DFT results

| Crystal | Space group | Theory | Result |
|---|---|---|---|
| CuV2F12 | P-1, #2 | r²SCAN+U+rVV10 | mass per unit volume 3.67 g cm⁻³; energy relative to competing phases -16 meV/atom |
| Ba3TiO4(O2) | I4/mcm, #140 | hybrid DFT (HSE06) | calculated Eg (direct) 4.63 eV; calculated Eg^SOC 4.53 eV |
| Li5Pd3H5 | P4/mmm, #123 | DFT (r2SCAN) | bulk elastic modulus 48 GPa |
| Na2CaMo6Se8 | P1, #1 | DFT (r2SCAN) | mean atomic volume 22 Å^3/atom |